We ran r²SCAN-D4//ωB97X-D3(BJ) on the gas-phase ion-pair formation e⁻ + Se(NMe2) → Se⁻ + NMe2⁺ + e⁻ (remark: not checked against measurements; a ground state's spin is unsure; the ion is taken intact, though it has a lower isomer) and found that its E_th (thermochemical, 0 K) is 9.02 eV. When a Zn atom (bonded to 4 O at 1.95 to 2.00 Å) in amorphous InZnO_x (In/Zn = 2/1) (defect-free quenched configuration #2) is calculated with r²SCAN (remark: such values missed their lab check; a learned potential made the glass), the zinc-67 quadrupolar coupling C_Q is -17.8 MHz and the quadrupolar asymmetry parameter η_Q is 0.47. When Na on Ga's site in beta-Ga2O3 (space group C2/m) (in its lowest form at each charge) is calculated with r²SCAN (remark: not checked against measurements), the relaxation volume in charge state 0 is 8.2 Å³, the rate of change of formation energy with (001) in-plane biaxial tensile strain at charge 0 is -120 meV/% and the ∂E_form/∂ε for [100] uniaxial loading with free lateral relaxation, tensile strain positive, charge 0 is 27 meV/%. We ran scalar-relativistic CCSD(T) on the H–Pb pair (neutral atoms, isolated) (state: lowest found, energy reference: free atoms) (remark: not checked against measurements) and found that its interatomic potential at 0.3 Å is 557.2 eV, its interatomic potential at 0.35 Å is 386.8 eV and its interatomic potential at 0.4 Å is 275.2 eV. When tricarbonyl(trimethylenemethane)ruthenium adsorbed on a full inhibitor layer of methanesulfonic acid (bound by MeSO3H + OH* → CH3SO3* + H2O; 0.7 per nm²) on methylated amorphous SiO2 with 2.8 Si-CH3/nm² and 1.4 OH/nm² (model of SiOCH) (in-plane cell area 1.45 nm²) is calculated with optB88-vdW//r²SCAN+rVV10 (remark: not checked against measurements; one patch of a glass that a learned potential made; the slab may have a lower form), the E_ads of the molecule (negative = bound) is -0.65 eV. We ran r²SCAN-D4//PBE0-D3(BJ) on the gas-phase reaction CH3CCN(CH3)CH3 → CH3CCNCH3 + CH3 and found that its ΔH_298K of reaction is 224.9 kJ/mol. We ran ωB97M-V without VV10//ωB97X-D3(BJ) on gaseous Si(iPr)F2 (name: difluoro(isopropyl)silicon) (remark: not checked against measurements) and found that its mean static electronic polarizability ⟨α⟩ is 9.90 Å³. We ran ωB97M-V//ωB97X-D3(BJ) on the gas-phase dissociative ionization e⁻ + SiMe(NH2)3 → SiMe(NH2)2 + NH2⁺ + 2 e⁻ (remark: not checked against measurements) and found that its E_th (thermochemical, 0 K) is 15.95 eV. When hexafluorobutadiene adsorbed on Ru(0001), with a quarter layer of O in hcp hollows (2×2) (non-dissociative adsorption, θ = 0.99 nm⁻²) is calculated with r²SCAN+rVV10 (remark: at best metastable, as a reacted form is lower in r2SCAN+rVV10; a bond of the surface opens), the distortion energy of the surface on adsorption is 1.64 eV, the E(adsorbate in adsorbed geometry) − E(relaxed free adsorbate) is 4.35 eV, the adsorbate-surface interaction energy relative to the deformed fragments is -8.31 eV and the nonlocal dispersion contribution to the adsorption energy is -0.75 eV. We ran r²SCAN on r²SCAN+rVV10 geometries on the reaction Si-H + HF → Si-F + H2 of one molecule with one Si-H bond in hydrogenated amorphous silicon carbide (SiC:H) with 42% H (modelled as Si40C44H60) (at one 1.49 Å bond picked for a low transition state, with the attacked Si bonded to H at 1.49, C at 1.86, C at 1.90 and C at 1.92 Å, and the leaving H to 1 Si) (remark: barely checked against measurements; the glass is a bond-switching model; probably about 0.2 eV too low, to judge by coupled cluster on molecules) and found that its TS energy (relative to the isolated molecule and bare glass) is 0.91 eV and its transition-state energy above the molecule's lowest state beside the bond is 1.19 eV. We ran HISS on a pair made of substitutional Se and H in an interstitial position (Se_Si–H_i) in diamond cubic Si (space group Fd-3m, cubic) (net magnetization 0 μB (q = +1), 1 μB (q = 0)) (remark: depends on the cell's size; such values missed their lab check) and found that its vertical excitation energy from the defect level to the CBM, initial charge state 0 is 0.06 eV, its E_em^vert (h⁺ capture, initial q = 0) is 1.36 eV and its vertical hole photoionization energy of the defect in charge state +1 is 1.42 eV. We ran scalar-relativistic ωB97M-V on the Fe–Zr pair (neutral atoms, isolated) (state: lowest found, energy reference: free atoms) (remark: not checked against measurements) and found that its interatomic potential at 0.6 Å is 945.7 eV, its interatomic potential at 0.7 Å is 526.8 eV, its interatomic potential at 0.8 Å is 289.6 eV, its interatomic potential at 0.9 Å is 163.6 eV, its interatomic potential at 1 Å is 94.28 eV and its interatomic potential at 1.1 Å is 54.34 eV. When O-deficient orthorhombic Pca2_1 ZrO2 with uncompensated vacancies on 3.12% of the O sites ((001)-oriented film, 0% biaxial strain, Zr32O62 supercell) is calculated with GGA-PBEsol (remark: not checked against measurements), the mean static relative permittivity at constant strain is 26.2, the static dielectric constant perpendicular to the film plane at constant strain is 27.1, the mean optical dielectric constant is 6.09, the static relative permittivity ε_r along the long axis a at constant strain is 23.1, the static dielectric constant along b at fixed strain is 28.5 and the ε_cc(0) at fixed strain, c being the polar axis is 27.1. When w-AlN:Gd with Gd at 33.3% of cation sites ((0001) film biaxially strained by 0%, one Al32Gd16N48 SQS, P reversal in 48 f.u., lowest path found, path unconstrained) is calculated with r²SCAN (remark: not checked against measurements), the switching barrier E_b is 21.4 meV per formula unit. We ran r²SCAN on amorphous W36Si14N50 (without spin, neighbours within 0.45 Å of the summed covalent radii) (remark: a learned potential made the glass) and found that its mean number of Si neighbors around W is 1.10 and its mean number of tungsten atoms coordinating each W atom is 6.73. We ran ωB97M-V without VV10//ωB97X-D3(BJ) on gaseous In(OH2) (name: aquaindium) (remark: not checked against measurements) and found that its mean static electronic polarizability ⟨α⟩ is 13.7 Å³. We ran r²SCAN on anion-doped polar o-ZrO2 with 6.25% of the anion sites occupied by N and 3.12% of the O sites vacant as charge compensation (fully relaxed Zr32O58N4 supercell) (remark: not checked against measurements; the polar phase is strongly distorted; a more distorted form of the stress-free polar phase is lower) and found that its Hill average of the bulk modulus, K_H is 211 GPa and its Hill average of the shear modulus, μ_H is 95 GPa. We ran RPBE ΔSCF on r²SCAN+rVV10 geometries on a C atom (bonded to 2 H and 2 C; 4.1 Å above the adsorbate-free surface's top heavy atom) of intact adsorbed Ru(EtCp)2 on Ir(111) surface with a 1/4 ML (2×2) oxygen overlayer in fcc hollow sites (surface coverage 0.98 nm⁻²) (remark: not checked against measurements; partly dissociated, with a bond stretched by over 18%; the hole is probably overscreened in this small cell; a charge-transfer final state, so the main line may lie higher) and found that its core-level C 1s binding-energy shift (relative to C bonded to 2 H and 2 C in gaseous Ru(EtCp)2, after adding the adsorbate-free surface's work function) is 1.02 eV. We ran r²SCAN+rVV10 on phenol adsorbed on bare RuAl(110) (coverage 1.00 per nm², intact) and found that its distortion energy of the surface on adsorption is 0.37 eV, its E(adsorbate in adsorbed geometry) − E(relaxed free adsorbate) is 1.16 eV, its adsorbate-surface interaction energy relative to the deformed fragments is -3.42 eV and its nonlocal dispersion contribution to the adsorption energy is -0.67 eV. When the reaction O-H* + MoO2Cl2 → O-MoO2Cl* + HCl (first ligand exchange) on 4H-SiC(0001), with one OH on each top Si atom (in-plane supercell area 0.98 nm²) is calculated with transition-state theory on rev-vdW-DF2//r²SCAN+rVV10 (remark: r2SCAN+rVV10 missed its lab check on barriers; a higher saddle may lie on the way; on the hexagonally stacked one of this polytype's two terraces), the common logarithm of the rate constant in s⁻¹ for the adsorbed reactant to cross the barrier at 300 °C is 4.9 and the common logarithm of the rate constant in s⁻¹ for the adsorbed reactant to cross the barrier at 400 °C is 5.8. We ran r²SCAN on centrosymmetric orthorhombic (Pbcn) Hf0.5Zr0.5O2 with Ce dopants on 6.25% of the metal sites (film constrained in plane to the (001) net of the polar phase, biaxially strained by 0%, own lowest-energy orientation, alloy modeled by one Hf15Zr15Ce2O64 SQS) (remark: not checked against measurements) and found that its energy difference from the polar Pca2_1 film, E − E_film(Pca2_1) is 62.4 meV per formula unit. When one impact of a neutral 15 eV Ar atom on monolayer of MoS2 (incident along the normal, aimed at a point 0.1 Å from the highest atom, which is S, on a line that passes 0.10 Å from S at the top and 1.73 Å from Mo 1.6 Å below the top, slab at 0 K) is calculated with r²SCAN molecular dynamics (remark: one trajectory, not a mean), the deepest penetration of the argon projectile beneath the uppermost slab atom (negative if it stays above that atom) is -1.22 Å, the projectile–Mo distance of closest approach is 3.28 Å, the projectile–S distance of closest approach is 1.80 Å, the largest kinetic energy acquired by a recoiling S atom of the target is 5.50 eV and the largest kinetic energy acquired by a recoiling Mo atom of the target is 1.92 eV. We ran CCSD(T)//ωB97X-D3(BJ) on the gas-phase abstraction ZrCl4 + H → ZrCl3 + HCl (remark: the same calculation in ωB97M-V missed its lab check on transition metals' reaction enthalpies) and found that its 298 K reaction enthalpy is 45.5 kJ/mol. We ran r²SCAN+rVV10 on HF adsorbed on bare bixbyite Y2O3(111) (coverage 0.52 per nm², reacted: split into F (on Y) and H (on O), 1 F-H bond opened) and found that its q_Bader(adsorbate), summed over its original atoms is -0.29 e and its change in vacuum level on adsorption is -0.14 eV. When the gas-phase dissociative electron attachment e⁻ + Bi(OMe)2 → Bi(OMe) + OCH3⁻ is calculated with B2GP-PLYP-D3(BJ)//ωB97X-D3(BJ) (remark: not checked against measurements), the E_th (thermochemical, 0 K) is 0.74 eV. We ran r²SCAN + Boltzmann transport with a constant mean free path on Heusler MgNi2In (space group Fm-3m) (r2SCAN structure) (remark: not checked against measurements) and found that its Δρ_⊥/ρ_0 (orbital, averaged over three axes, Bλ = 100 T·nm) is 1.3 %, its Δρ_⊥/ρ_0 (orbital, averaged over three axes, Bλ = 1000 T·nm) is 25 %, its orbital Δρ/ρ (B ∥ I, three-axis average, Bℓ = 100 T nm) is 0.14 % and its orbital Δρ/ρ (B ∥ I, three-axis average, Bℓ = 1000 T nm) is 4.2 %. We ran r²SCAN-D4//ωB97X-D3(BJ) on the gas-phase dissociative electron attachment e⁻ + GaF3(PMe3) → GaF2(PMe3)⁻ (as loosely held pieces) + F (remark: not checked against measurements) and found that its E_th (thermochemical, 0 K) is 3.69 eV. We ran LC-ωPBE-D3(BJ)/SMD//B3LYP-D4 on the solution-phase reaction H2O + SiH(OH)2(SiH3) → Si(OH)3(SiH3) + H2 (solvent: water) (1 mol dm⁻³ in pure water, undissociated forms, no explicit solvent) (remark: checked against only a few measurements) and found that its ΔG of reaction (25 °C) is -86.8 kJ/mol. When the reaction Si-N + HF → Si-F + H-N of one molecule with one Si-N bond in hydrogenated a-SiCN containing 39 atom % H (Si36N22C28H54 supercell) (one typical 1.77 Å Si–N bond, bonded neighbours: 1 N and 3 C for the target Si, 3 Si for the outgoing N, whose back-bonds lie at 113° and 119° to the bond) is calculated with PBE0-D3(BJ) on r²SCAN+rVV10 geometries (remark: not checked against measurements; the glass is a bond-switching model), the ΔE(free molecule + empty glass → pre-reaction complex) is -0.52 eV. When a shorted capacitor of polar (Pca21) Hf0.5Zr0.5O2 (001) between W(110) electrodes (8 cation planes thick, ordered alloy, bcc W strained to fit the film, abrupt single-domain model, polarization counted from cubic fluorite, polarized from bottom to top, with one O moved from the film's outermost layer into the electrode at the top interface, one per 79 Å², neutral cell, planes counted from the interface that the polarization points away from) is calculated with r²SCAN+rVV10 (remark: not checked against measurements), the mean Bader charge per cation in cation plane 7 is 2.66 e and the mean Bader charge per cation in cation plane 8 is 2.21 e. When an O vacancy in amorphous In-Ga-Zn oxide (In:Ga:Zn = 3:2:1) (Fermi level at the conduction band minimum, against ½O2) is calculated with DD-PBE0 (remark: a learned potential made the glass; not checked against measurements), the standard deviation over samples of the lowest formation energy plus long-range migration barrier, charge +2 is 0.20 eV. When germanium (space group Fd-3m) substitutionally doped with indium to 8.1×10²⁰ atoms/cm³ (1.85 atomic percent) (periodic dopants in the neutral charge state, undoped r2SCAN lattice vectors, spin-orbit effects omitted, bottom of the conduction band taken at L) is calculated with LAK on r²SCAN geometries (remark: not checked against measurements), the carrier group velocity at the Fermi surface divided by that of the pristine host band, corrected for the array's zone folding is 0.99, the unfolded-band spectral weight at k_F is 83 %, the fraction of the band's weight on indium at the Fermi surface is 7.0 % and the wavefunction weight of the undoped band on the replaced atom at k_F is 1.9 %.